Within HSE06, a neutral Al-on-As antisite (site 4 of 4) in Ga3Al2PAs4 in P1 (30-atom cell) (remark: doubtful) is found to have a net μ_spin per cell of 0.250 μB and a largest atomic spin magnetic moment of 0.032 μB.
Phosphorus substituting for oxygen (PO) in Ca4IrO6 in R-3c (8.33% P doping) was studied in BLYP, where its net μ_spin per cell equals 0.968 μB and its largest atomic spin magnetic moment equals 0.251 μB.